We ran HISS on Zr2La2O7 pyrochlore (+2% biaxial strain in the (001) plane) and found that its mean electron effective mass is 0.79 electron masses.
We ran mBJ on ZnO (R3m) (-3% biaxial strain in the (10-10) plane) and found that its calculated band gap is 2.53 eV. As measured, unstrained ZnO (P63mc) has a band gap of 3.3 eV (298 K).